First-principles data

## MoNiAl2 [Fm-3m], +1% biaxial strain in the (001) plane
HSE03 results
theoretical band gap: 0.00 eV

## Ba-Sr-Zn compound BaSr3Zn2 [P4mm], +1% uniaxial deformation along [001]
DFT-HSE06 results
theoretical band gap: 0.00 eV

## SrTiF5 [C2/c], at 1.5 GPa
DFT-HSE06 results
theoretical band gap: 3.23 eV

## potassium thallium vanadium selenide (K2TlVSe4) [I-42m], +2% uniaxial deformation along [001]
LAK results
theoretical band gap: 1.61 eV

## MnFe2ZnN [P4/mmm]
r2SCAN+SOC results
theoretical band gap: 0.00 eV

## MnP-type tungsten phosphide [Pnma], +1.5% equibiaxial strain in (001)
DFT-HSE06 results
theoretical band gap: 0.00 eV
experiment: unstrained WP (B31, Pnma): band gap 0 eV (a metal, no gap)

## Ti-Mo-Cu-Ni compound Ti3MoCuNi [I4/mmm], -1% equibiaxial strain in (110)
DFT-HSE06 results
theoretical band gap: 0.00 eV

## 10H-silicon carbide [P3m1], at a pressure of 12 GPa
HSEsol results
theoretical band gap: 2.86 eV
experiment: SiC (α, P63mc) at ambient pressure: band gap 3.03 eV (0 K)

## Al4CO4 [Cmc21], -1% uniaxial strain along [010]
DFT-HSE06 results
theoretical band gap: 5.19 eV

## Pt2ZrTiS4Se4 [C2/m]
r2SCAN+D3(BJ) results
theoretical band gap: 0.33 eV

## Y2CN2O2 [P-3m1], (0001) plane strained biaxially by +3%, remaining dimensions unchanged
DD-RSH-CAM results
theoretical band gap: 6.02 eV

## BiSbV2O8 [P2]
AK13 results
theoretical band gap: 2.76 eV